## low-density a-InGaZnO$_4$ model with ρ = 4.75 g·cm⁻³, O atom (bonded to 1 In and 3 Ga; 3.65 Å from the defect) at an O vacancy holding one H (charge +1; as H on metal; the missing O was bonded to 1 In, 1 Ga and 2 Zn; nearest metals Zn at 1.7 Å, Zn at 1.9 Å, Ga at 2.2 Å, In at 2.5 Å and Zn at 3.1 Å)
LAK on r2SCAN geometries results
remark: such values missed their lab check; a learned potential made the glass
nuclear quadrupole coupling constant C_Q of ¹⁷O: 3.41 MHz